{"compound": "antimony arsenide", "space_group": "No. 198", "method": "r2SCAN", "K0 [GPa]": 26}
{"compound": "thorium(IV) selenide", "space_group": "No. 62", "method": "r2SCAN+rVV10", "K0 [GPa]": 88}
{"compound": "Mg5VO6", "space_group": "C2/m", "method": "r2SCAN+U", "K0 [GPa]": 170}
{"compound": "MgB2C2", "space_group": "No. 58", "method": "r2SCAN", "K0 [GPa]": 238}
{"compound": "MnNi5Li2O8", "space_group": "No. 91", "method": "r2SCAN+U", "K0 [GPa]": 176}
{"compound": "ZrCoRhIn", "space_group": "F-43m", "method": "r2SCAN", "K0 [GPa]": 160}
{"compound": "Y2BO3N", "space_group": "No. 156", "method": "r2SCAN", "K0 [GPa]": 125}
{"compound": "needle-like strontium hafnium selenide", "space_group": "No. 62", "method": "r2SCAN+rVV10", "K0 [GPa]": 66}